First-principles data

DFT-r2SCAN run on Hf3Zr3Co4 (space group Amm2) finished: magnetic moment per atom = 0.03 Bohr magnetons per atom
r²SCAN+rVV10 run on Tl2UGeS4 (space group No. 10) finished: magnetic moment per atom = 0.00 Bohr magnetons per atom
DFT-r2SCAN run on Ta5Mn24 (space group No. 217) finished: magnetic moment per atom = 0.00 Bohr magnetons per atom
DFT-r2SCAN run on Y2Fe3Si5 (space group No. 72) finished: magnetic moment per atom = 0.00 Bohr magnetons per atom
r²SCAN+U run on Ba2LaCr2TaO8 (space group No. 123) finished: magnetic moment per atom = 0.00 Bohr magnetons per atom
DFT-r2SCAN run on Sc6SbTe2 (space group No. 62) finished: magnetic moment per atom = 0.06 Bohr magnetons per atom
r²SCAN+rVV10 run on Pb2USe4 (space group No. 55) finished: magnetic moment per atom = 0.29 Bohr magnetons per atom
DFT-r2SCAN run on Li8PuO6 (space group R-3) finished: magnetic moment per atom = 0.27 Bohr magnetons per atom
r²SCAN+U run on MgMn4O8 (space group No. 12) finished: magnetic moment per atom = 0.00 Bohr magnetons per atom
DFT-r2SCAN run on Ni4RhPt4 (space group I4/mmm) finished: magnetic moment per atom = 0.71 Bohr magnetons per atom
r²SCAN+U run on Ra4Mo3O10 (space group No. 71) finished: magnetic moment per atom = 0.00 Bohr magnetons per atom
DFT-r2SCAN run on CdTcO4 (space group No. 15) finished: magnetic moment per atom = 0.00 Bohr magnetons per atom
r²SCAN+U run on CrTa2O6 (space group No. 2) finished: magnetic moment per atom = 0.00 Bohr magnetons per atom
DFT-r2SCAN run on La2YCoIn (space group No. 123) finished: magnetic moment per atom = 0.00 Bohr magnetons per atom
r²SCAN+rVV10 run on Na3CePu3S8 (space group No. 166) finished: magnetic moment per atom = 1.00 Bohr magnetons per atom
DFT-r2SCAN run on CrPd3Pt4 (space group No. 139) finished: magnetic moment per atom = 0.48 Bohr magnetons per atom
r²SCAN+rVV10 run on Sr2NpZrS6 (space group No. 14) finished: magnetic moment per atom = 0.00 Bohr magnetons per atom
DFT-r2SCAN run on CaBiGa2O6 (space group R3) finished: magnetic moment per atom = 0.00 Bohr magnetons per atom
DFT-r2SCAN run on ordered Hf0.5Ti0.5In (space group No. 123) finished: magnetic moment per atom = 0.00 Bohr magnetons per atom
DFT-r2SCAN run on Ti6Mn5Ir (space group No. 71) finished: magnetic moment per atom = 0.28 Bohr magnetons per atom
DFT-r2SCAN run on Pd3Pt2 (space group No. 139) finished: magnetic moment per atom = 0.39 Bohr magnetons per atom
DFT-r2SCAN run on Fe2CoZn (space group No. 123) finished: magnetic moment per atom = 1.75 Bohr magnetons per atom
DFT-r2SCAN run on PbNb2F11 (space group No. 72) finished: magnetic moment per atom = 0.07 Bohr magnetons per atom
DFT-r2SCAN run on Sc9Al3O2 (space group No. 164) finished: magnetic moment per atom = 0.26 Bohr magnetons per atom